Calculated properties

[LAK on r²SCAN geometries] amorphous InGaZnO4 of low density (5.24 g/cm³), O atom (bonded to 1 Ga and 2 Zn; 2.39 Å from the defect) at interstitial H (charge +1; as a hydroxyl; nearest metals In at 2.6 Å, Zn at 2.7 Å, Zn at 2.7 Å, Zn at 2.7 Å and Ga at 3.3 Å) (remark: such values missed their lab check; a learned potential made the glass): quadrupole coupling C_Q of ¹⁷O = 4.81 MHz